A (100) slab of BaAu in Pnma, No. 62 (8.3 Å slab) was studied in PBEsol, where its density of states within about 0.2 eV of the Fermi level equals 0.779 states/eV per atom.
A (110) slab of La2Sb in Pnma, No. 62 (8.1 Å slab) was studied in vdW-DF3-opt2, where its density of states within about 0.2 eV of the Fermi level equals 1.113 states/eV per atom.
Ba6IrPt in R-3 was studied in PBEsol, where its density of states within about 0.2 eV of the Fermi level equals 0.938 states/eV per atom, its shear modulus (Hill average) equals 9.48 GPa, its Young's modulus (Hill average) equals 23.84 GPa, its elastic constant C11 equals 26.96 GPa, its elastic constant C12 equals 7.93 GPa and its elastic constant C13 equals 11.19 GPa.
Within r2SCAN, a thin (001)-oriented layer of Ag2Cu3Al (film thickness ~13 Å, plane indexed on the ordered lattice, Pt replacing the outermost Ag atoms) is found to have a density of states within about 0.2 eV of the Fermi level of 0.343 states/eV per atom.
Within HSEsol, a (100) slab of Au3In4Sn2 in I-4m2, No. 119 (7.0 Å slab) (remark: doubtful) is found to have a density of states within about 0.2 eV of the Fermi level of 0.424 states/eV per atom.
Within SOGGA, the (100) surface of Y4SiAs2Se in I-4m2 (14.3 Å film) is found to have a density of states within about 0.2 eV of the Fermi level of 0.174 states/eV per atom.
PdNb2Te6 in C2/m, No. 12 was studied in mTASK, where its density of states within about 0.2 eV of the Fermi level equals 0.237 states/eV per atom.
Within PBEsol, a (010) slab of ordered InAs0.25Sb0.75 in C2/m, No. 12 (6.2 Å slab) (remark: doubtful) is found to have a density of states within about 0.2 eV of the Fermi level of 0.561 states/eV per atom.
A (100) slab of YMn2GeSi in I4mm, No. 107 (7.7 Å slab) was studied in r2SCAN, where its density of states within about 0.2 eV of the Fermi level equals 0.515 states/eV per atom, its spin polarisation near the Fermi level equals -5.86 % and its largest spin moment on one atom equals 3.333 μB.
A (11-20) slab of Zr4Sb2AsP in P-3m1, No. 164 (9.6 Å slab) was studied in PBEsol, where its density of states within about 0.2 eV of the Fermi level equals 0.497 states/eV per atom.
A thin (11-20)-oriented layer of SrPtAs (film thickness ~11 Å, plane indexed on the ordered lattice, Ba replacing the outermost Sr atoms) was studied in MS1, where its density of states within about 0.2 eV of the Fermi level equals 0.431 states/eV per atom.
A (100) slab of LaRuIrP2 in P4/nmm, No. 129 (6.3 Å slab) was studied in vdW-DF-C09, where its density of states within about 0.2 eV of the Fermi level equals 0.819 states/eV per atom.